Simulation summary

With rev-vdW-DF2, we obtain for a cluster of 6 Fe atoms on the bare GaAs(110) surface (lowest-energy isomer identified, without surface reaction) (remark: the same calculation in r2SCAN+rVV10 missed its lab check; includes a change of depth between the clusters; a larger cell may hold a lower, longer shape; rests on an intact structure that is metastable against reacting with the surface) a fragmentation energy, N → 4 + 2 atoms, both fragments adsorbed of 0.56 eV.
With r²SCAN+rVV10, we obtain for Mn_6/ZnO(10-10) (wurtzite, bare surface) (lowest-energy isomer identified, without surface reaction) (remark: this method missed its lab check; a larger cell may hold a lower, longer shape; rests on an intact structure that is metastable against reacting with the surface) a fragmentation energy, N → 4 + 2 atoms, both fragments adsorbed of 0.08 eV and a fragmentation energy, N → 3 + 3 atoms, both fragments adsorbed of 0.47 eV.
With r²SCAN+rVV10, we obtain for a 6-atom tin cluster adsorbed on the α-cristobalite SiO2(101) surface bearing 2.4 trimethylsiloxy and 2.4 OH groups per nm² (lowest-energy isomer identified, without surface reaction) (remark: this method missed its lab check; may include a change of the surface itself; includes a change of depth between the clusters) a fragmentation energy, N → 4 + 2 atoms, both fragments adsorbed of 3.76 eV.